- Sr3AsN in No. 11: r2SCAN+rVV10 shifted to the HSE06 gap n(0) 2.43, high-frequency dielectric constant ε∞ 5.91, optical constant n at 589 nm 2.88, birefringence in the long-wavelength limit 0.128, Δn at 589 nm 0.358, direct absorption onset at α = 1 μm⁻¹ 1.52 eV
- Ca5Ge2Te2 in No. 64: r2SCAN+rVV10 shifted to the HSE06 gap n(0) 3.09, high-frequency dielectric constant ε∞ 9.56, optical constant n at 589 nm 4.05, birefringence in the long-wavelength limit 0.148, Δn at 589 nm 0.142, direct absorption onset at α = 1 μm⁻¹ 1.66 eV
- PuCa2LiO6 in No. 14: r2SCAN shifted to the HSE06 gap n(0) 2.13, high-frequency dielectric constant ε∞ 4.53, optical constant n at 589 nm 2.22, birefringence in the long-wavelength limit 0.027, Δn at 589 nm 0.031, Abbe number 15
- Li2HfBr6 in P-31c: r2SCAN+rVV10 shifted to the HSE06 gap n(0) 1.96, high-frequency dielectric constant ε∞ 3.83, optical constant n at 589 nm 2.02, birefringence in the long-wavelength limit 0.017, Δn at 589 nm 0.017, Abbe number 22
- AlZnLiF6 in No. 163: r2SCAN shifted to the HSE06 gap n(0) 1.41, high-frequency dielectric constant ε∞ 2.00, optical constant n at 589 nm 1.42, birefringence in the long-wavelength limit 0.023, Δn at 589 nm 0.023, Abbe number 120
- BiRbSiS4 in No. 14: r2SCAN+rVV10 shifted to the HSE06 gap n(0) 2.46, high-frequency dielectric constant ε∞ 6.06, optical constant n at 589 nm 2.65, birefringence in the long-wavelength limit 0.152, Δn at 589 nm 0.214, Abbe number 9.6
- NaGdS2O8 in No. 11: r2SCAN shifted to the HSE06 gap n(0) 1.59, high-frequency dielectric constant ε∞ 2.51, optical constant n at 589 nm 1.59, birefringence in the long-wavelength limit 0.048, Δn at 589 nm 0.050, Abbe number 96
- TaAcPbO6 in No. 163: r2SCAN shifted to the HSE06 gap n(0) 2.07, high-frequency dielectric constant ε∞ 4.28, optical constant n at 589 nm 2.14, birefringence in the long-wavelength limit 0.141, Δn at 589 nm 0.169, Abbe number 20